Calculated properties

bimolecular surface reaction of MoF5 and AlH2 adsorbates to MoF4 and AlH2F adsorbates on the (110) face of molybdenum
functional: harmonic transition-state theory on rev-vdW-DF2
remark: this method missed its lab check on barriers
log₁₀(k1/s⁻¹), forward step, per site with θ = 1 for each adsorbed reactant, T = 200 °C: 7.7
log₁₀(k1/s⁻¹), forward step, per site with θ = 1 for each adsorbed reactant, T = 300 °C: 8.3
log₁₀(k1/s⁻¹), forward step, per site with θ = 1 for each adsorbed reactant, T = 400 °C: 8.8
lg(k_rev/s⁻¹) at 300 °C, site-normalised, unit coverages: -4.0